{"compound": "CH2CHC(O)CHCCHC(ads) on Ru(0001)", "method": "rev-vdW-DF2", "shortest bond from adsorbate C to surface Ru [Å]": 2.00, "shortest bond from adsorbate O to surface Ru [Å]": 2.05, "longest C-C bond length within the adsorbate [Å]": 1.48, "C-O bond length within the adsorbate [Å]": 1.32}
{"compound": "Ir", "space_group": "Fm-3m", "system": "randomly placed interstitial B atoms, 12.0 per 100 lattice sites", "method": "r2SCAN on PBEsol geometries", "rough share of the projected density of states at the Fermi level (on Ir) [%]": 100, "rough share of the projected density of states at the Fermi level (on B) [%]": 0.0}
{"compound": "AlCl(ads) on Mo(111)", "method": "r2SCAN+rVV10//rev-vdW-DF2", "remark": "the same calculation in rev-vdW-DF2 missed its lab check on binding energies; some starts fell apart, so it may be short-lived", "harmonic free energy of adsorption at 10 Pa (200 °C) [eV]": -2.93, "harmonic free energy of adsorption at 10 Pa (300 °C) [eV]": -2.69, "harmonic free energy of adsorption at 10 Pa (400 °C) [eV]": -2.45}
{"compound": "fluorine incorporated in place of oxygen in an amorphous oxide of In, Ga and Zn in the atomic ratio 5:1:6", "system": "E_F = E_C, relative to ½F2 and ½O2, O site bonded in the pristine host to Zn at 1.94, 1.97 and 2.03 Å and In at 2.10 Å", "method": "HSE06 (relaxed in HSE06)", "remark": "a learned potential made the glass; not checked against measurements; one site in one model", "formation energy (charge +1) [eV]": -1.49}
{"compound": "adsorbate-free Ru(0001) compared to AlN(0001) with its top-layer Al atoms fully covered by NH2 and NH3 in a 3:1 ratio", "system": "initial uptake of tricarbonyl(trimethylenemethane)ruthenium after the inhibitor bis(dimethylamino)dimethylsilane (100 Pa; a full layer wherever it stays), p_precursor = 10 Pa", "method": "transition-state theory on optB88-vdW//r2SCAN+rVV10 (no better than guessing on published processes)", "remark": "r2SCAN+rVV10 missed its lab check on sticking probabilities; first steps on ideal surfaces, not a film's selectivity; this approach missed its lab check on selectivity; uptake on AlN may be too low; uptake on Ru(0001) may be too high", "log10 of the uptake rate on Ru(0001) over that on AlN (150 °C)": 5.0, "log10 of the uptake rate on Ru(0001) over that on AlN (250 °C)": 3.7, "log10 of the uptake rate on Ru(0001) over that on AlN (350 °C)": 2.9}
{"compound": "suspended 6-cation-layer-thick TiO2 membrane cut parallel to the (001) plane of anatase (I41/amd)", "system": "2×2 lateral supercell (A = 57 Å²), top and bottom surfaces each carrying 6 HF", "method": "one-shot HSE06 on r2SCAN+rVV10 orbitals and geometries", "remark": "not checked against measurements; some molecules are loosely bound and turn easily; sensitive to the arrangement of H", "change in ionisation energy from the bare film (from the bulk band edge, mean of both faces) [eV]": 0.65}
{"compound": "SiI3CH3 on the silicon-terminated (021) surface of C49-phase TiSi2 (lattice parameters a < c < b)", "method": "optB88-vdW//rev-vdW-DF2", "remark": "the same calculation in rev-vdW-DF2 missed its lab check", "adsorption energy (negative if bound) [eV]": -0.66, "formation energy (against CH4(g), SiH4(g), HI(g) and H2(g)) [eV]": -2.67}
{"compound": "amorphous In-Ga-Zn oxide (In:Ga:Zn = 2:1:3)", "system": "12 Ga atoms, defect-free, quenched sample 1", "method": "DFT-r2SCAN", "remark": "not checked against measurements; a learned potential made the glass", "mean initial-state Ga 1s binding-energy shift (of the 6 bonded to 4 O, relative to the mean of all) [eV]": -0.03, "mean initial-state Ga 1s binding-energy shift (of the 6 bonded to 5 O, relative to the mean of all) [eV]": 0.03}
{"compound": "vacuum-separated HfO2 (100) slab containing 4 cation layers and constructed from the monoclinic structure (space group P21/c)", "system": "without adsorbed species", "method": "r2SCAN+rVV10", "remark": "not checked against measurements", "surface energy (mean of both faces) [J/m2]": 2.19, "energy relative to the bulk monoclinic (P21/c) phase [meV per cation]": 930.7, "magnitude of the difference between its faces' vacuum levels [eV]": 0.00}
{"compound": "hexagonal wurtzite GaN having Mg on 6.25% of its cation sites and compensating vacancies on 2.08% of its N sites", "system": "no applied stress, one quasirandom Ga45Mg3N47 supercell, lowest-energy route found for polarity inversion of 48 f.u., path unconstrained", "method": "DFT-PBEsol", "remark": "not checked against measurements", "switching barrier [meV per formula unit]": 94.2}
{"compound": "H on O's site in a stack of monoclinic HfO2(010) between Mo(110) electrodes", "system": "1.8 Å from the electrode's outer plane at interface 1, at a site bonded to 2 Hf + 2 Mo, 9.4×10¹³ per cm²", "method": "DFT-HSE06", "remark": "one site in one model; the defect moves or rebonds away from this site", "number of Bader electrons that the electrode gains from the defect": 0.51, "Bader charge of the H atom [e]": -0.62}
{"compound": "gaseous Ru(allyl)(cod)", "system": "name: (allyl)(1,5-cyclooctadiene)ruthenium", "method": "ωB97M-V//ωB97X-D3(BJ)", "remark": "not checked against measurements", "vertical ionization energy [eV]": 6.77, "adiabatic ionization energy [eV]": 6.20, "vertical electron affinity [eV]": 0.83, "adiabatic electron affinity [eV]": 1.14, "anion vertical detachment energy [eV]": 1.81}
{"compound": "the reaction Ta(NH)F2* → Ta(HF)NF* on N-terminated ε-TaN(10-11)", "method": "harmonic transition-state theory on r2SCAN+rVV10//rev-vdW-DF2", "remark": "the same calculation in rev-vdW-DF2 missed its lab check on barriers", "log10 of the forward rate constant in s⁻¹ (200 °C)": -10.0, "log10 of the forward rate constant in s⁻¹ (300 °C)": -5.7, "log10 of the forward rate constant in s⁻¹ (400 °C)": -2.7, "log10 of the backward rate constant in s⁻¹ (300 °C)": 9.5}
{"compound": "the gas-phase ligand exchange Ir(acac)(cod) + SiH2Cl2 → Ir(cod)Cl + SiH2ClOC(CH3)(CHC(CH3)(O))", "system": "acac: acetylacetonate, cod: 1,5-cyclooctadiene", "method": "ωB97X-D3(BJ)", "reaction entropy at 298 K and 1 bar [J/(mol K)]": 33.4, "zero-point contribution to the reaction enthalpy [kJ/mol]": 0.3}
{"compound": "the gas-phase dissociative electron attachment e⁻ + GeMe(OMe) → GeMe⁻ + OCH3", "method": "r2SCAN-D4//ωB97X-D3(BJ)", "remark": "not checked against measurements", "thermochemical threshold energy at 0 K [eV]": 2.74}
{"compound": "the gas-phase dissociative ionization e⁻ + MoCl(PMe3)2 → MoCl(PMe3)⁺ + PMe3 + 2 e⁻", "method": "B2GP-PLYP-D3(BJ)//ωB97X-D3(BJ)", "remark": "not checked against measurements", "thermochemical threshold energy at 0 K [eV]": 7.59}